a-InGaZnO₄ obtained at a quenching rate of 270 K ps⁻¹, O atom (neighbours Ga at 1.87 Å (which has 4 O), Zn at 1.94 Å (3 O), In at 2.11 Å (4 O); 2.48 Å from the defect) at an O vacancy holding one H (charge 0; as H on metal; the missing O was bonded to 2 In and 2 Zn; nearest metals Zn at 1.7 Å, Zn at 1.7 Å, In at 2.7 Å, Ga at 3.0 Å and In at 3.2 Å) | r²SCAN (remark: not checked against measurements; a learned potential made the glass; the structure isn't a minimum in HSE06; it may ionize in a larger cell; this form is never the stable one in HSE06) | isotropic ¹⁷O hyperfine coupling -49.0 MHz | principal ¹⁷O hyperfine value (smallest in size) -36.5 MHz | principal ¹⁷O hyperfine value (middle in size) -36.8 MHz | principal ¹⁷O hyperfine value (largest in size) -73.7 MHz
amorphous In-Ga-Zn oxide (In:Ga:Zn = 1:3:6), O atom (neighbours Ga at 1.89 Å (which has 3 O), Zn at 1.95 Å (4 O), Zn at 1.98 Å (3 O), Zn at 2.24 Å (5 O); 2.9 Å from the defect) at an O vacancy (charge +1; the missing O was bonded to 2 Ga and 2 Zn; nearest metals Ga at 1.8 Å, Zn at 2.2 Å, Zn at 2.4 Å, Ga at 3.0 Å and Zn at 3.1 Å) | r²SCAN (remark: not checked against measurements; a learned potential made the glass; it may ionize in a larger cell; this form is never the stable one in HSE06) | isotropic ¹⁷O hyperfine coupling -86.0 MHz | principal ¹⁷O hyperfine value (smallest in size) -73.0 MHz | principal ¹⁷O hyperfine value (middle in size) -73.0 MHz | principal ¹⁷O hyperfine value (largest in size) -112 MHz
amorphous Ga-Zn oxide (Ga:Zn = 1:1), O atom (neighbours Ga at 1.84 Å (which has 3 O), Ga at 1.84 Å (4 O), Zn at 1.98 Å (4 O); 2.98 Å from the defect) at an O vacancy (charge +1; the missing O was bonded to 1 Ga and 2 Zn; nearest metals Ga at 1.7 Å, Zn at 2.0 Å, Zn at 2.1 Å, Zn at 2.9 Å and Zn at 3.8 Å) | r²SCAN (remark: not checked against measurements; a learned potential made the glass; this form is never the stable one in HSE06) | isotropic ¹⁷O hyperfine coupling -52.2 MHz | principal ¹⁷O hyperfine value (smallest in size) -40.7 MHz | principal ¹⁷O hyperfine value (middle in size) -41.2 MHz | principal ¹⁷O hyperfine value (largest in size) -74.6 MHz
amorphous In-Ga-Zn-O (In:Ga:Zn = 1:1:2), O atom (neighbours Ga at 1.80 Å (which has 4 O), In at 2.12 Å (4 O), Zn at 2.17 Å (4 O), Zn at 2.32 Å (4 O); 2.92 Å from the defect) at an O vacancy (charge +1; the missing O was bonded to 1 In and 2 Zn; nearest metals Zn at 2.0 Å, Zn at 2.3 Å, In at 2.3 Å, Ga at 3.3 Å and Ga at 3.5 Å) | LAK on r2SCAN geometries (remark: not checked against measurements; a learned potential made the glass; it may ionize in a larger cell; this form is never the stable one in HSE06) | isotropic ¹⁷O hyperfine coupling -55.9 MHz | principal ¹⁷O hyperfine value (smallest in size) -47.0 MHz | principal ¹⁷O hyperfine value (middle in size) -47.4 MHz | principal ¹⁷O hyperfine value (largest in size) -73.4 MHz
amorphous In-Ga-Zn oxide (In:Ga:Zn = 2:1:3), O atom (neighbours Zn at 2.02 Å (which has 4 O), In at 2.11 Å (4 O), In at 2.24 Å (6 O), In at 2.30 Å (6 O); 5.44 Å from the defect) at an O vacancy (charge +1; the missing O was bonded to 2 In, 1 Ga and 1 Zn; nearest metals In at 2.4 Å, In at 2.4 Å, Zn at 2.5 Å, Ga at 2.7 Å and Ga at 3.2 Å) | LAK on r2SCAN geometries (remark: not checked against measurements; a learned potential made the glass; it may ionize in a larger cell; this form is never the stable one in HSE06) | isotropic ¹⁷O hyperfine coupling -59.8 MHz | principal ¹⁷O hyperfine value (smallest in size) -48.0 MHz | principal ¹⁷O hyperfine value (middle in size) -48.2 MHz | principal ¹⁷O hyperfine value (largest in size) -83.1 MHz
amorphous oxide of In and Zn in the atomic ratio 1:2, O atom (neighbours Zn at 1.92 Å (which has 4 O), In at 2.06 Å (4 O), In at 2.16 Å (6 O), Zn at 2.22 Å (5 O); 2.39 Å from the defect) at interstitial H (charge 0; as H on metal; nearest metals Zn at 1.7 Å, In at 2.0 Å, Zn at 2.3 Å, In at 2.8 Å and In at 2.9 Å) | HSE06 on r2SCAN geometries (remark: a learned potential made the glass; the structure isn't a minimum in HSE06; this form is never the stable one in HSE06) | isotropic ¹⁷O hyperfine coupling -19.9 MHz | principal ¹⁷O hyperfine value (smallest in size) 1.3 MHz | principal ¹⁷O hyperfine value (middle in size) 1.4 MHz | principal ¹⁷O hyperfine value (largest in size) -62.4 MHz
amorphous Ga-Zn oxide (Ga:Zn = 2:1), O atom (neighbours Ga at 1.86 Å (which has 4 O), Ga at 1.89 Å (4 O), Ga at 2.20 Å (4 O); 1.62 Å from the defect) at an O vacancy (charge +1; the missing O was bonded to 3 Ga; nearest metals Ga at 1.6 Å, Ga at 1.9 Å, Ga at 2.1 Å, Zn at 3.2 Å and Ga at 3.2 Å) | HSE06 on r2SCAN geometries (remark: not checked against measurements; a learned potential made the glass; this form is never the stable one in HSE06) | isotropic ¹⁷O hyperfine coupling -115 MHz | principal ¹⁷O hyperfine value (smallest in size) -99.0 MHz | principal ¹⁷O hyperfine value (middle in size) -99.0 MHz | principal ¹⁷O hyperfine value (largest in size) -147 MHz
amorphous In-Ga-Zn-O (In:Ga:Zn = 1:4:1), O atom (neighbours Ga at 1.86 Å (which has 5 O), Ga at 1.88 Å (3 O), In at 2.08 Å (5 O); 3.38 Å from the defect) at an O vacancy holding one H (charge 0; as H on metal; the missing O was bonded to 1 In, 1 Ga and 1 Zn; nearest metals Ga at 1.7 Å, In at 1.8 Å, Zn at 2.1 Å, Ga at 3.5 Å and Zn at 3.6 Å) | HSE06 on r2SCAN geometries (remark: not checked against measurements; a learned potential made the glass; it may ionize in a larger cell; this form is never the stable one in HSE06) | isotropic ¹⁷O hyperfine coupling -42.2 MHz | principal ¹⁷O hyperfine value (smallest in size) -34.3 MHz | principal ¹⁷O hyperfine value (middle in size) -34.6 MHz | principal ¹⁷O hyperfine value (largest in size) -57.7 MHz
amorphous form of Ga₂O₃, O atom (neighbours Ga at 1.87 Å (which has 4 O), Ga at 1.88 Å (5 O), Ga at 2.02 Å (5 O); 2.95 Å from the defect) at an O vacancy holding one H (charge 0; as H on metal; the missing O was bonded to 3 Ga; nearest metals Ga at 1.9 Å, Ga at 2.0 Å, Ga at 3.0 Å, Ga at 3.0 Å and Ga at 3.0 Å) | LAK on r2SCAN geometries (remark: not checked against measurements; a learned potential made the glass; this form is never the stable one in HSE06) | isotropic ¹⁷O hyperfine coupling -56.2 MHz | principal ¹⁷O hyperfine value (smallest in size) -44.3 MHz | principal ¹⁷O hyperfine value (middle in size) -44.4 MHz | principal ¹⁷O hyperfine value (largest in size) -79.8 MHz
amorphous In-Ga-Zn-O (In:Ga:Zn = 5:1:3), O atom (neighbours Ga at 1.86 Å (which has 4 O), Zn at 1.97 Å (4 O), In at 2.19 Å (5 O), In at 2.35 Å (6 O); 3.06 Å from the defect) at an O vacancy holding one H (charge 0; as H on metal; the missing O was bonded to 2 In, 1 Ga and 1 Zn; nearest metals In at 2.0 Å, In at 2.0 Å, In at 2.6 Å, In at 3.3 Å and Ga at 3.5 Å) | HSE06 on r2SCAN geometries (remark: not checked against measurements; a learned potential made the glass; the structure isn't a minimum in HSE06; it may ionize in a larger cell; this form is never the stable one in HSE06) | isotropic ¹⁷O hyperfine coupling -44.0 MHz | principal ¹⁷O hyperfine value (smallest in size) -35.8 MHz | principal ¹⁷O hyperfine value (middle in size) -35.8 MHz | principal ¹⁷O hyperfine value (largest in size) -60.3 MHz
amorphous oxide of In and Zn in the atomic ratio 1:5, O atom (neighbours Zn at 1.93 Å (which has 4 O), Zn at 1.96 Å (4 O), Zn at 1.98 Å (4 O), Zn at 2.07 Å (4 O); 2.62 Å from the defect) at interstitial H (charge 0; as H on metal; nearest metals Zn at 1.7 Å, Zn at 1.8 Å, Zn at 2.1 Å, Zn at 3.0 Å and Zn at 3.1 Å) | r²SCAN (remark: a learned potential made the glass; the structure isn't a minimum in HSE06; this form is never the stable one in HSE06) | isotropic ¹⁷O hyperfine coupling -16.7 MHz | principal ¹⁷O hyperfine value (smallest in size) 0.0 MHz | principal ¹⁷O hyperfine value (middle in size) 0.3 MHz | principal ¹⁷O hyperfine value (largest in size) -50.5 MHz
amorphous In-Ga oxide (In:Ga = 1:2), O atom (neighbours Ga at 1.87 Å (which has 5 O), Ga at 1.95 Å (5 O), In at 2.11 Å (3 O); 3.83 Å from the defect) at an O vacancy holding one H (charge 0; as H on metal; the missing O was bonded to 1 In and 3 Ga; nearest metals Ga at 2.1 Å, In at 2.1 Å, Ga at 2.3 Å, Ga at 2.4 Å and Ga at 3.3 Å) | LAK on r2SCAN geometries (remark: not checked against measurements; a learned potential made the glass; this form is never the stable one in HSE06) | isotropic ¹⁷O hyperfine coupling -42.5 MHz | principal ¹⁷O hyperfine value (smallest in size) -32.7 MHz | principal ¹⁷O hyperfine value (middle in size) -32.9 MHz | principal ¹⁷O hyperfine value (largest in size) -61.8 MHz
amorphous oxide of Ga and Zn in the atomic ratio 1:2, O atom (neighbours Zn at 1.87 Å (which has 3 O), Zn at 1.88 Å (4 O), Zn at 1.98 Å (4 O); 2.46 Å from the defect) at interstitial H (charge 0; as a hydroxyl; nearest metals Ga at 2.4 Å, Zn at 2.5 Å, Ga at 2.6 Å, Zn at 2.7 Å and Zn at 2.8 Å) | HSE06 on r2SCAN geometries (remark: not checked against measurements; a learned potential made the glass; this form is never the stable one in HSE06) | isotropic ¹⁷O hyperfine coupling -67.0 MHz | principal ¹⁷O hyperfine value (smallest in size) -55.7 MHz | principal ¹⁷O hyperfine value (middle in size) -56.3 MHz | principal ¹⁷O hyperfine value (largest in size) -89.1 MHz